Calculated properties

Task: estimate the r2SCAN result for tetragonal ScNi2As2 (scandium nickel arsenide) (P4/nmm, tetragonal).
Answer: ρλ along the worst axis 39.9 ×10⁻¹⁶ Ω m²

Q: What does r2SCAN give for orthorhombic intermetallic LaRhAl4 (Pmma, orthorhombic)?
A: The ρλ along the worst axis is 51.9 ×10⁻¹⁶ Ω m².

Task: estimate the r2SCAN result for orthorhombic intermetallic La3Pt4In4 (Immm, orthorhombic).
Answer: ρλ along the worst axis 30.9 ×10⁻¹⁶ Ω m²

Task: estimate the r²SCAN+rVV10 result for trigonal Ta2NbSe4S2 (P3m1, trigonal).
Answer: ρλ along the worst axis 89.6 ×10⁻¹⁶ Ω m² and spin polarization of the current 23 %

Q: What does r2SCAN give for monoclinic intermetallic Y8RhPd2 (C2/m, monoclinic)?
A: The ρλ along the worst axis is 37.7 ×10⁻¹⁶ Ω m² and the spin polarization of the current is 10 %.

Task: estimate the r²SCAN+rVV10 result for trigonal AgTa2S4 (silver tantalum sulfide) (P3m1, trigonal).
Answer: ρλ along the worst axis 387 ×10⁻¹⁶ Ω m²

Q: What does r2SCAN give for NaLa2PtO6 (P21/c)?
A: The ρλ along the worst axis is 313 ×10⁻¹⁶ Ω m² and the spin polarization of the current is -97 %.

Task: estimate the r2SCAN result for hexagonal intermetallic Co13Rh3 (P-6m2, hexagonal).
Answer: ρλ along the worst axis 10.6 ×10⁻¹⁶ Ω m² and spin polarization of the current 63 %